First-principles data

DD-PBE0 on HSE06 geometries gives F on O's site next to interstitial H in monoclinic HfO2 (P21/c) (charge +1, spin 1/2, on the O site with 3 Hf at a mean 2.08 Å, about C1 symmetry, nucleus: Hf with 7 O at 2.10 to 2.23 Å and 1 H at 2.34 Å, with the most spin) (remark: this charge is never the stable one) a N↑ − N↓ in the atom's Voronoi cell of 0.295 electrons.
r2SCAN on HSE06 geometries predicts that a complex of O on the C site and a C-site vacancy in 4H-CSi (4H polytype, charge +1, spin 1/2, on the hexagonal site of C and the quasi-cubic site of C, about Cs symmetry, nucleus: Si with 3 C at 1.87 to 1.91 Å and 1 Si at 2.62 Å, with the most spin, mean of 2 alike) has a N↑ − N↓ in the atom's Voronoi cell of 0.227 electrons.
HSE gives Ge on Si's site next to interstitial Cr in diamond cubic Si (Fd-3m) (charge +1, spin 5/2, about C2v symmetry, nucleus: Si with 4 Si at 2.33 to 2.42 Å and 1 Cr at 2.47 Å, 2.47 Å from the atom with the most spin, mean of 2 alike) a N↑ − N↓ in the atom's Voronoi cell of 0.092 electrons, a s-orbital spin population in the atom's PAW sphere of -0.004 electrons, a PAW-sphere p spin population of the atom of 0.017 electrons and a d-projected spin magnetization within the atom's PAW sphere of 0.009 electrons.
r2SCAN on HSE06 geometries predicts that a vacancy of O next to interstitial H in HfZrO4 (Pc) (polar orthorhombic phase, Hf and Zr in alternate (001) planes, charge -2, spin 1/2, on the O site with 1 Hf and 2 Zr at a mean 2.11 Å, about C1 symmetry, nucleus: Zr with 1 H at 1.99 Å and 6 O at 2.12 to 2.48 Å, with the most spin) has a N↑ − N↓ in the atom's Voronoi cell of 0.354 electrons.
r2SCAN on HSE06 geometries gives a complex of P on the Si site and a Si-site vacancy in zinc blende GeSi (F-43m) (an ordered alloy, charge 0, spin 1/2, about C1 symmetry, nucleus: Ge with 3 Si at 2.40 to 2.41 Å, with the most spin) (remark: the ground state is unsure) a N↑ − N↓ in the atom's Voronoi cell of 0.380 electrons.
PBEsol on HSE06 geometries predicts that Ge on N's site in β-Si3N4 (P63/m) (charge -2, spin 1/2, on the N site with 3 Si at a mean 1.74 Å, about Cs symmetry, nucleus: Si with 4 N at 1.67 to 1.74 Å, 3.05 Å from the atom with the most spin, mean of 2 alike) (remark: this charge is never the stable one) has a N↑ − N↓ in the atom's Voronoi cell of 0.034 electrons.
r2SCAN on HSE06 geometries gives O on N's site in Si2N2O (Cmc21) (charge -2, spin 1/2, about C1 symmetry, nucleus: Si with 1 O at 1.64 Å and 3 N at 1.71 to 1.73 Å, 3.17 Å from the atom with the most spin) (remark: this charge is never the stable one) a N↑ − N↓ in the atom's Voronoi cell of 0.015 electrons.
r2SCAN on HSE06 geometries predicts that a complex of As on the Si site and C on the O site in low quartz (O$_{2}$Si) (charge 0, spin 1/2, about C1 symmetry, nucleus: Si with 4 O at 1.60 to 1.64 Å, 2.81 Å from the atom with the most spin) has a N↑ − N↓ in the atom's Voronoi cell of 0.015 electrons.